CoNi4GeTe2 in R-3m was studied in DFT-r2SCAN, where its calculated density equals 8.56 g cm⁻³, its signed distance to the hull of all other phases (positive above) equals 80 meV per atom, its crystal binding energy relative to isolated atoms equals 4.11 eV per atom and its density of states at the Fermi level equals 0.52 per eV per atom. Sm16AsS15 in Im-3m was studied in DFT-r2SCAN, where its calculated density equals 6.69 g cm⁻³, its signed distance to the hull of all other phases (positive above) equals 5 meV per atom and its density of states at the Fermi level equals 0.46 per eV per atom. Sn2SbO6 in P21/c was studied in r2SCAN+rVV10, where its calculated density equals 6.85 g cm⁻³, its signed distance to the hull of all other phases (positive above) equals 14 meV per atom and its crystal binding energy relative to isolated atoms equals 4.79 eV per atom. Within DFT-r2SCAN, BiVO4 in C2221 is found to have a calculated density of 5.59 g cm⁻³, a signed distance to the hull of all other phases (positive above) of 34 meV per atom and a crystal binding energy relative to isolated atoms of 5.13 eV per atom. In experiments on BiVO4 (pucherite, Pbcn), the density is 6.57 g/cm³. TiP2S6 in Fdd2 was studied in DFT-r2SCAN, where its calculated density equals 2.12 g cm⁻³, its signed distance to the hull of all other phases (positive above) equals -46 meV per atom and its crystal binding energy relative to isolated atoms equals 3.94 eV per atom. Within DFT-r2SCAN, SrYPd2Bi3 in Pmm2 is found to have a calculated density of 8.85 g cm⁻³, a signed distance to the hull of all other phases (positive above) of 95 meV per atom, a crystal binding energy relative to isolated atoms of 3.73 eV per atom and a density of states at the Fermi level of 0.59 per eV per atom. Within DFT-r2SCAN, TiNbCrMnNi in P4/mmm is found to have a calculated density of 7.47 g cm⁻³, a signed distance to the hull of all other phases (positive above) of 115 meV per atom, a crystal binding energy relative to isolated atoms of 4.56 eV per atom and a density of states at the Fermi level of 0.44 per eV per atom. Sc2O3 in Pc (nonmagnetic calculation) was studied in DFT-r2SCAN, where its calculated density equals 3.80 g cm⁻³ and its crystal binding energy relative to isolated atoms equals 7.11 eV per atom. Experimentally, Sc2O3 (Ia-3) has a cohesive energy of 7.07 eV per atom (heats of formation). Experimentally, Sc2O3 (cubic, Ia-3) has a density of 3.864 g/cm³ (298 K). Within DFT-r2SCAN, GdCu2AlCr8S16 in P-4m2 is found to have a calculated density of 4.02 g cm⁻³ and a crystal binding energy relative to isolated atoms of 4.34 eV per atom. Bi2InTe3 in P-3m1 was studied in r2SCAN+rVV10, where its calculated density equals 7.58 g cm⁻³, its signed distance to the hull of all other phases (positive above) equals 41 meV per atom, its crystal binding energy relative to isolated atoms equals 2.80 eV per atom and its density of states at the Fermi level equals 0.09 per eV per atom. MnO in P63/mmc was studied in r2SCAN+U, where its calculated density equals 5.35 g cm⁻³ and its signed distance to the hull of all other phases (positive above) equals 56 meV per atom. As measured, MnO (Fm-3m) has a density of 5.37 g/cm³ (296 K). Within r2SCAN+rVV10, Nb2OTe2 in P-1 is found to have a calculated density of 6.70 g cm⁻³, a signed distance to the hull of all other phases (positive above) of 84 meV per atom, a crystal binding energy relative to isolated atoms of 5.44 eV per atom and a density of states at the Fermi level of 0.35 per eV per atom. PNTe in P-1 was studied in r2SCAN+rVV10, where its calculated density equals 4.42 g cm⁻³, its signed distance to the hull of all other phases (positive above) equals 110 meV per atom, its crystal binding energy relative to isolated atoms equals 3.75 eV per atom and its density of states at the Fermi level equals 0.05 per eV per atom. Within r2SCAN+U, CuAl2O4 in P42/mcm is found to have a calculated density of 3.69 g cm⁻³ and a signed distance to the hull of all other phases (positive above) of 168 meV per atom. Measurements on CuAl2O4 (spinel, Fd-3m) find a density of 4.6 g/cm³ (X-ray density). Within r2SCAN+rVV10, FeHfNS2 in P-3m1 is found to have a calculated density of 6.43 g cm⁻³, a signed distance to the hull of all other phases (positive above) of 92 meV per atom, a crystal binding energy relative to isolated atoms of 5.73 eV per atom and a density of states at the Fermi level of 0.06 per eV per atom. Within DFT-r2SCAN, AuGaSiF6 in P2 is found to have a calculated density of 4.67 g cm⁻³, a signed distance to the hull of all other phases (positive above) of 77 meV per atom, a crystal binding energy relative to isolated atoms of 4.48 eV per atom and a density of states at the Fermi level of 0.05 per eV per atom.